First-principles data

FrLiMgTe2 [I-4m2], neutral Mg vacancy, 25-atom cell
functional: LDA
total spin moment per cell: 1.916 μB
maximum atom-resolved spin moment: 0.187 μB

Hg₄Zn₂Se₃Te₃ [P3m1], substitutional copper on the zinc site (Cu(Zn)) (next to 4 Se), substituted fraction x = 1/6
functional: optB88-vdW
remark: doubtful: the moment doesn't fit the electron count, so bands are partly filled on this k-mesh
total spin moment per cell: 0.772 μB
maximum atom-resolved spin moment: 0.165 μB

KAg₂AlF₆ [R3̄], substitutional mercury on the aluminum site (Hg(Al)), substituted fraction x = 1/4
functional: r2SCAN
total spin moment per cell: 1 μB
maximum atom-resolved spin moment: 0.161 μB

Ta₂VO₆ [P4₂/mnm], substitutional tungsten on the tantalum site (W(Ta)), substituted fraction x = 1/8
functional: r2SCAN+rVV10
remark: not the ground state
total spin moment per cell: 13 μB
maximum atom-resolved spin moment: 2.163 μB

Rb₂GeF₆ [P6₃mc], neutral vacancy on the fluorine sublattice (V(F)) (5-fold site), cell size N_atoms = 36
functional: r2SCAN
total spin moment per cell: 1 μB
maximum atom-resolved spin moment: 0.166 μB

MgZn₃O₄ [Cmcm], neutral vacancy on the zinc sublattice (V(Zn)) (site 1 of 2), cell size N_atoms = 32
functional: vdW-DF-cx
total spin moment per cell: 1.975 μB
maximum atom-resolved spin moment: 0.268 μB

Sr₂OTe [Cmcm], substitutional antimony on the tellurium site (Sb(Te)), substituted fraction x = 1/8
functional: r2SCAN+D4
total spin moment per cell: 1 μB
maximum atom-resolved spin moment: 0.535 μB

pseudobrookite-type MgTi₂O₅, substitutional tellurium on the magnesium site (Te(Mg)), substituted fraction x = 1/6
functional: r2SCAN
total spin moment per cell: 2 μB
maximum atom-resolved spin moment: 0.212 μB

CdZn₄SeTe₄ [Cm], substitutional antimony on the cadmium site (Sb(Cd)), substituted fraction x = 1/5
functional: r2SCAN+D3(BJ)
total spin moment per cell: 1 μB
maximum atom-resolved spin moment: 0.336 μB

CsKNa₂Te₂ [P4mm], substitutional arsenic on the tellurium site (As(Te)) (site 2 of 2), substituted fraction x = 1/8
functional: r2SCAN
total spin moment per cell: 1 μB
maximum atom-resolved spin moment: 0.340 μB

Al₇P₅Sb₂ [Cm], substitutional ruthenium on the aluminum site (Ru(Al)) (site 1 of 7), substituted fraction x = 1/21
functional: PBEsol
remark: doubtful: the cell isn't fully relaxed
total spin moment per cell: 0.987 μB
maximum atom-resolved spin moment: 0.350 μB

In₂Al₃P₄Sb [Cm], neutral native phosphorus interstitial (Pᵢ), cell size N_atoms = 30
functional: r2SCAN
total spin moment per cell: 1 μB
maximum atom-resolved spin moment: 0.238 μB

La₂H₂Cl₃I [P3m1], neutral native lanthanum interstitial (Laᵢ), cell size N_atoms = 32
functional: PBEsol+D3(BJ)
remark: doubtful: the moment doesn't fit the electron count, so bands are partly filled on this k-mesh
total spin moment per cell: 2.791 μB
maximum atom-resolved spin moment: 0.888 μB

BaSrAg2Sb2 [P-3m1], neutral Sb vacancy, 24-atom cell
functional: HSE06
remark: doubtful
total spin moment per cell: 0.500 μB
maximum atom-resolved spin moment: 0.032 μB

CaB₂GeO₆ [R3̄], substitutional chromium on the germanium site (Cr(Ge)), substituted fraction x = 1/4
functional: PBEsol+U+SOC
total spin moment per cell: 2 μB
maximum atom-resolved spin moment: 2.115 μB
largest orbital moment magnitude on any atom: 0.027 μB

half-Heusler TiPtGe, substitutional magnesium on the platinum site (Mg(Pt)), substituted fraction x = 1/8
functional: TASK
total spin moment per cell: 2 μB
maximum atom-resolved spin moment: 0.499 μB